Computed values

We ran DFT-r2SCAN on bismuth substituting for lead in rock-salt lead monotelluride (1 of 16 replaced) (remark: doubtful) and found that its ΔE_sub is 1.16 eV.
When a (100)-oriented tetragonal ThRhSi3 surface (space group I4mm) (slab thickness = 6.4 Å) is calculated with DFT-r2SCAN, the average distance from each atom to its closest neighbor is 2.502 Å, the film thickness measured between the outermost atomic centers is 4.409 Å and the minimum nearest-neighbour distance is 2.261 Å.